PBEsol+DMFT gives a neutral Vac_O center (site 1 of 7) in triclinic distrontium divanadate (P-1) (simulation box of 44 atoms) a maximum long-time d-shell magnetic moment in the paramagnetic phase of 0.941 μB and a largest instantaneous d-electron local moment of 1.608 μB. PBEsol+DMFT gives rhombohedral Pd3Au3Ag3InSn5 (R3) a maximum long-time d-shell magnetic moment in the paramagnetic phase of 0.019 μB, a largest instantaneous d-electron local moment of 0.675 μB and an effective mass enhancement of 1.005. PBEsol+DMFT predicts that the trigonal NiAuIn2 (10-10) surface (P-3m1) (3.6 Å thick film) has a maximum long-time d-shell magnetic moment in the paramagnetic phase of 0.100 μB, a largest instantaneous d-electron local moment of 0.955 μB and an effective mass enhancement of 1.193. PBEsol+DMFT predicts that the tetragonal Rh2CoSb (100) surface (3.9 Å thick film) has a maximum long-time d-shell magnetic moment in the paramagnetic phase of 1.782 μB and a largest instantaneous d-electron local moment of 1.960 μB. PBEsol+DMFT gives rhombohedral ZnB2CrO6 (R-3) a maximum long-time d-shell magnetic moment in the paramagnetic phase of 2.015 μB and a largest instantaneous d-electron local moment of 2.334 μB. PBEsol+DMFT gives a neutral V_Sb center in tetragonal CrPt6Sb (P4/mmm) (simulation box of 32 atoms) a maximum long-time d-shell magnetic moment in the paramagnetic phase of 3.726 μB and a largest instantaneous d-electron local moment of 3.920 μB. PBEsol+DMFT gives InCrFBr2 (P4/mmm) a maximum long-time d-shell magnetic moment in the paramagnetic phase of 3.916 μB and a largest instantaneous d-electron local moment of 3.952 μB. PBEsol+DMFT gives hexagonal Mn5BGe3 (P6_3/mcm) a maximum long-time d-shell magnetic moment in the paramagnetic phase of 2.005 μB and a largest instantaneous d-electron local moment of 2.660 μB. PBEsol+DMFT predicts that orthorhombic Cs2CuMnI2Cl4 (Fmmm) (remark: doubtful: differences from other cells or methods may come from unequal k-meshes, smearings or other settings) has a maximum long-time d-shell magnetic moment in the paramagnetic phase of 4.738 μB and a largest instantaneous d-electron local moment of 4.768 μB. PBEsol+DMFT predicts that tetragonal Ti23PbAl8O4 (P4mm) has a maximum long-time d-shell magnetic moment in the paramagnetic phase of 0.287 μB and a largest instantaneous d-electron local moment of 1.661 μB. PBEsol+DMFT predicts that cubic Ta3Ni (Pm-3n) has a maximum long-time d-shell magnetic moment in the paramagnetic phase of 0.064 μB, a largest instantaneous d-electron local moment of 1.092 μB and an effective mass enhancement of 1.071. PBEsol+DMFT gives monoclinic Fe8Pt7Sb (C2/m) (well-separated dopants) a maximum long-time d-shell magnetic moment in the paramagnetic phase of 2.652 μB and a largest instantaneous d-electron local moment of 2.852 μB. PBEsol+DMFT gives a neutral Ti vacancy in Ti2TaNbCo12 (P4/mmm) (32-atom cell) a maximum long-time d-shell magnetic moment in the paramagnetic phase of 0.473 μB and a largest instantaneous d-electron local moment of 1.736 μB. PBEsol+DMFT gives tetragonal La2Ni4P3 (I-4m2) a maximum long-time d-shell magnetic moment in the paramagnetic phase of 0.043 μB, a largest instantaneous d-electron local moment of 0.998 μB and an effective mass enhancement of 1.181. PBEsol+DMFT predicts that Hf substituting for Sc in ScMnGe (I4/mmm) (1 in 10) has a maximum long-time d-shell magnetic moment in the paramagnetic phase of 3.317 μB and a largest instantaneous d-electron local moment of 3.530 μB. PBEsol+DMFT gives a Cu_Co center in tetragonal Co2ZnGe (P4/mmm) (1 out of 16) a maximum long-time d-shell magnetic moment in the paramagnetic phase of 0.241 μB and a largest instantaneous d-electron local moment of 1.357 μB. PBEsol+DMFT gives tetragonal CaV2Ga4 (I4/mmm) a maximum long-time d-shell magnetic moment in the paramagnetic phase of 0.744 μB, a largest instantaneous d-electron local moment of 2.049 μB and an effective mass enhancement of 1.792. PBEsol+DMFT gives tetragonal Ca2PtPd3Ga4 (P-4m2) a maximum long-time d-shell magnetic moment in the paramagnetic phase of 0.010 μB and a largest instantaneous d-electron local moment of 0.719 μB. PBEsol+DMFT gives β-Cr2N (P-31m) a maximum long-time d-shell magnetic moment in the paramagnetic phase of 0.482 μB and a largest instantaneous d-electron local moment of 2.064 μB. PBEsol+DMFT gives the orthorhombic Hf3MnN (110) surface (Cmcm) (6.2 Å thick film) a maximum long-time d-shell magnetic moment in the paramagnetic phase of 3.553 μB and a largest instantaneous d-electron local moment of 3.678 μB. PBEsol+DMFT predicts that hexagonal PdPtGe (P6_3mc) has a maximum long-time d-shell magnetic moment in the paramagnetic phase of 0.000 μB, a largest instantaneous d-electron local moment of 0.738 μB and an effective mass enhancement of 1.015. PBEsol+DMFT gives a Ti_Zr center (site 2 of 2) in trigonal Hf2Zr3CrN6 (P-3m1) (1 out of 9) a maximum long-time d-shell magnetic moment in the paramagnetic phase of 1.897 μB and a largest instantaneous d-electron local moment of 2.413 μB. PBEsol+DMFT gives a Ga_Ni center in monoclinic nickel(II) diselenite (C2/c) (1 out of 4) a maximum long-time d-shell magnetic moment in the paramagnetic phase of 1.895 μB and a largest instantaneous d-electron local moment of 1.928 μB. PBEsol+DMFT predicts that rhombohedral FeCo2 (R3m) has a maximum long-time d-shell magnetic moment in the paramagnetic phase of 2.410 μB and a largest instantaneous d-electron local moment of 2.712 μB.